Computed values

Q: What does PBEsol ΔSCF on r²SCAN+rVV10 geometries give for a surface Hf atom (bonded to 6 O and H; 1.4 Å below the adsorbate-free surface's top heavy atom) beside intact adsorbed SiH2(NHtBu)2 on bare m-HfO₂(1̄11) surface (coverage 0.76 × 10¹⁴ cm⁻²) (remark: its lab check passed, but had no case like this; its calibration, in a metal, may not carry over; at best metastable, as a reacted form is lower; less sure for a transition metal in a compound)?
A: The core-level Hf 4f7/2 binding energy (from the vacuum level of the adsorbate-free surface, calibrated to one measured line) is 21.27 eV.